Simulation summary

CSe2 (carbon diselenide) [Pbcn, No. 60] | PBEsol+D3 | cell volume per atom 26 Å^3/atom
GaB4AsSb4 [Cm, No. 8], (001)-plane biaxial strain: -3.6% | r2SCAN | lattice parameter along the a axis 12.02 Å | cell parameter along the b axis 3.624 Å | lattice parameter c 9.335 Å | crystallographic density Dx 6.208 g cm⁻³ | mean NN distance 2.208 Å | minimum first-shell coordination distance d_min of As 2.063 Å
Mn4SnSe8 [R-3m, No. 166], FM | LDA | density of states N(E) averaged over approximately EF ± 0.4 eV 0.672 states/eV per atom | spin polarization near EF -2.03 % | highest spin magnetic moment among all atomic sites 3.740 μ_B
SiH8 [I-4m2, No. 119], pressure: 1 GPa | r²SCAN+D3(BJ) | computed smallest valence-to-conduction band gap at the same k-point 7.558 eV
LaBrClI [P-1, No. 2] | DD-PBE0 | computed smallest valence-to-conduction band gap at the same k-point 4.497 eV
Ba4Hf3Se10 [I4/mmm, No. 139] | r2SCAN | formation enthalpy -1.9 eV/atom
WTa2S2Se4 [P3m1, No. 156] | r2SCAN | density of states N(E) averaged over approximately EF ± 0.2 eV 0.516 states/eV per atom
Pt8SbP2 [C2/m] | optPBE-vdW | density of states N(E) averaged over approximately EF ± 0.4 eV 0.463 states/eV per atom